Calculations on a palladium atom occupying a germanium lattice site (PdGe) in rutile GeO2 in P4_2/mnm with DD-RSH-CAM (remark: a charge may not be stable; a further charge may be stable) yield a highest stable charge state of 0.00 e.
With DD-RSH-CAM, we obtain for the phosphorus interstitial (P_i) in Bi3SbTe6 in R-3m (chemically ordered alloy) (remark: a lower state may be missing; a charge may not be stable; a further charge may be stable; this method missed its lab check) a highest stable charge state of 3 e and a lowest stable charge state of -1 e.
Calculations on the cobalt interstitial (Co_i) in HfZrO4 in P2_1 (chemically ordered alloy) with r2SCAN with HSE06 band edges (remark: a lower state may be missing; a further charge may be stable) yield a highest stable charge state of 3 e and a lowest stable charge state of -3 e.
With HSE06, we obtain for a sodium atom occupying a molybdenum lattice site (NaMo) in 2H-MoTe2 in P6_3/mmc (remark: a further charge may be stable) a highest stable charge state of 0.00 e.
Calculations on an erbium atom occupying a barium lattice site (ErBa) in rhombohedral BaTiO3 with DD-RSH-CAM (remark: a further charge may be stable; this method missed its lab check) yield a highest stable charge state of 1 e and a lowest stable charge state of 0.00 e.
With r2SCAN with HSE06 band edges, we obtain for an iridium atom occupying an yttrium lattice site (IrY) in rhombohedral YOF in R-3m (remark: a charge may not be stable; the carriers may be the host's own) a highest stable charge state of 4 e.
With DD-RSH-CAM, we obtain for a cadmium atom occupying a germanium lattice site (CdGe) in orthorhombic GeSe a highest stable charge state of 0.00 e.
Calculations on a nitrogen atom occupying a sulfur lattice site (NS) in Ge4Se3S in P-1 (chemically ordered alloy) with DD-RSH-CAM (remark: a lower state may be missing; a further charge may be stable; this method missed its lab check) yield a highest stable charge state of 0.00 e and a lowest stable charge state of -1 e.
With r2SCAN+rVV10 with HSE06 band edges, we obtain for the nitrogen interstitial (N_i) in Mg3CdTe4 in P-43m (chemically ordered alloy) (remark: a lower state may be missing; a further charge may be stable) a highest stable charge state of 1 e.
Calculations on an arsenic atom occupying an indium lattice site (AsIn) in InAlP2 in P-4m2 with HSE06 yield a highest stable charge state of 2 e.
Calculations on substitutional nickel (NiSi) in diamond cubic Si in Fd-3m with DD-RSH-CAM (remark: this method missed its lab check) yield a highest stable charge state of 1 e.
Calculations on a molybdenum atom occupying an indium lattice site (MoIn) in InAl3P4 in P-43m (chemically ordered alloy) with r2SCAN with HSE06 band edges (remark: a further charge may be stable) yield a highest stable charge state of 1 e and a lowest stable charge state of -1 e.
Calculations on S on As's site in Al8SbAs7 in F-43m (an ordered alloy, on the 24g site with 4 Al neighbours at a mean 2.47 Å) with r2SCAN with HSE06 band edges (remark: this method missed its lab check) yield a highest stable charge state of 1 e and a lowest stable charge state of 0.00 e.
With HSE06, we obtain for a bromine atom occupying a sulfur lattice site (BrS) in stibnite Sb2S3 (4c site, 3-fold coordinated by antimony, average site–Sb distance 2.75 Å) (remark: this method missed its lab check) a highest stable charge state of 1 e and a lowest stable charge state of -1 e.
Calculations on the chromium interstitial (Cr_i) in ζ-Nb2O5 with DD-RSH-CAM (remark: a lower state may be missing; a further charge may be stable; this method missed its lab check) yield a highest stable charge state of 5 e and a lowest stable charge state of 0.00 e.
With DD-RSH-CAM, we obtain for the chromium interstitial (Cr_i) in Ga7AlAs8 in F-43m (chemically ordered alloy) (remark: a lower state may be missing; a charge may not be stable; a further charge may be stable; this method missed its lab check) a highest stable charge state of 2 e.
With HSE06, we obtain for Ag on Ga's site in GaAlSb2 in P-4m2 (an ordered alloy) a highest stable charge state of 0.00 e and a lowest stable charge state of -2 e.
With HSE06, we obtain for a niobium atom occupying a lithium lattice site (NbLi) in ferroelectric LiTaO3 in R3c a highest stable charge state of 4 e and a lowest stable charge state of -2 e.
Calculations on a gold atom occupying a zinc lattice site (AuZn) in MgZn3Se4 in P-43m (chemically ordered alloy) with r2SCAN with HSE06 band edges (remark: a further charge may be stable; this method missed its lab check) yield a highest stable charge state of 0.00 e and a lowest stable charge state of -1 e.
With r2SCAN with HSE06 band edges, we obtain for the silver interstitial (Ag_i) in wurtzite BeO in P6_3mc (remark: a lower state may be missing; the carriers may be the host's own; a charge may not be stable; a further charge may be stable) a highest stable charge state of 3 e.
Calculations on a chlorine atom occupying a selenium lattice site (ClSe) in antimonselite (Sb2Se3) (4c site, 3-fold coordinated by antimony, average site–Sb distance 2.76 Å) with HSE06 (remark: a lower state may be missing; this method missed its lab check) yield a highest stable charge state of 1 e and a lowest stable charge state of -1 e.
With r2SCAN with HSE06 band edges, we obtain for a rhenium atom occupying an indium lattice site (ReIn) in InAl7N8 in Cm (chemically ordered alloy) (remark: a charge may not be stable) a highest stable charge state of 4 e.
With HSE06, we obtain for a lead atom occupying an indium lattice site (PbIn) in In3AlAs4 in P-43m (chemically ordered alloy) (remark: this method missed its lab check) a highest stable charge state of 1 e and a lowest stable charge state of 0.00 e.
Calculations on a carbon atom occupying a hafnium lattice site (CHf) in 1T-HfS2 in P-3m1 with HSE06 (remark: a further charge may be stable) yield a highest stable charge state of 2 e and a lowest stable charge state of -2 e.
With r2SCAN with HSE06 band edges, we obtain for the arsenic interstitial (As_i) in zircon-type HfSiO4 (remark: a lower state may be missing; a further charge may be stable) a highest stable charge state of 5 e.
Calculations on a boron atom occupying an arsenic lattice site (BAs) in Al4Sb3As in P-43m (chemically ordered alloy) with DD-RSH-CAM yield a highest stable charge state of 0.00 e and a lowest stable charge state of -2 e.
With DD-RSH-CAM, we obtain for a strontium atom occupying a molybdenum lattice site (SrMo) in 2H-MoSe2 (remark: a further charge may be stable) a highest stable charge state of 0.00 e.
Calculations on interstitial Ti in zinc-blende ZnS in F-43m with r2SCAN with HSE06 band edges (remark: a lower state may be missing; a further charge may be stable) yield a highest stable charge state of 4 e.
With r2SCAN+rVV10 with HSE06 band edges, we obtain for the ruthenium interstitial (Ru_i) in Ge4SeS3 in P-1 (chemically ordered alloy) (remark: a lower state may be missing) a highest stable charge state of 2 e and a lowest stable charge state of -2 e.
With HSE06, we obtain for a lead atom occupying an aluminum lattice site (PbAl) in ScAl7N8 in Cm (alloy with ordered site occupancy, 2a crystallographic site with 4 adjacent nitrogen atoms, 1.91 Å away on average) (remark: this method missed its lab check) a highest stable charge state of 1 e.
With r2SCAN with HSE06 band edges, we obtain for a tin atom occupying a zinc lattice site (SnZn) in Zn4SeS3 in P-43m (chemically ordered alloy) a highest stable charge state of 2 e and a lowest stable charge state of 0.00 e.
With DD-RSH-CAM, we obtain for vanadium (V, which isn't a vacancy) on Bi's site in rhombohedral Bi2Se3 in R-3m (remark: this method missed its lab check) a highest stable charge state of 0.00 e and a lowest stable charge state of -1 e.